Simulation summary

Within r²SCAN, I incorporated on the Se sublattice (I_Se) in In2MgSe4 [#82] (1 in 20) is found to have a theoretical largest gap near EF of 1.756 eV and a theoretical gap between the highest occupied and lowest unoccupied levels of 0.000 eV. Within PET-OMAD-S (machine-learned potential), Al2BaGe2La [#164] (remark: without LO-TO splitting) is found to have a top zone-centre optical mode of 334 cm-1.